Simulation summary

Within r2SCAN+D3(BJ), a sheet of PoHgSe2 (C2/m) (4 layers) is found to have an E_vac − E_CBM of 4.43 eV. The (010) surface of Pb6S2SeTe3 (C2/m) (19.7 Å film) was studied in r²SCAN, where its E_vac − E_CBM equals 3.93 eV. a (010)-oriented copper indium sulfide surface (Pna21) (film 11.6 angstroms in thickness) was studied in DFT-LDA, where its E_vac − E_CBM equals 4.50 eV. Measurements on CuInS2 (chalcopyrite, I-42d) find an electron affinity of 4.04 eV. Within GGA-PBEsol, a (100)-oriented MgCdSSe surface (Pmn21) (film 10.4 angstroms in thickness) is found to have an E_vac − E_CBM of 3.93 eV. Within BEEF-vdW, a (11-20)-oriented NaCuBrI surface (P3m1) (film 8.7 angstroms in thickness) is found to have an E_vac − E_CBM of 3.05 eV. Within optB86b-vdW, a (100)-oriented CASN surface (P21) (film 14.7 angstroms in thickness) is found to have an E_vac − E_CBM of 1.76 eV. Within HSE, a (100)-oriented NaBGeO4 surface (I-4) (film 4.8 angstroms in thickness) is found to have an E_vac − E_CBM of 0.97 eV. Within SCAN, a (110)-oriented InAlAsSb surface (Pmn21) (film 3.7 angstroms in thickness) is found to have an E_vac − E_CBM of 3.60 eV. a (11-20)-oriented In3Ga2P4Sb surface (R3m) (film 8.2 angstroms in thickness) was studied in HSE, where its E_vac − E_CBM equals 3.68 eV. a (001)-oriented LaCrS3 surface (Pnma) (film 19.4 angstroms in thickness) was studied in HISS, where its E_vac − E_CBM equals 4.03 eV. Within GGA-PBEsol, a (001)-oriented YGaF6 surface (Fm-3m) (film 4.1 angstroms in thickness) is found to have an E_vac − E_CBM of 3.65 eV. Within r²SCAN, a (100)-oriented Cd3Zn2S2Te3 surface (Imm2) (film 4.3 angstroms in thickness) is found to have an E_vac − E_CBM of 3.62 eV.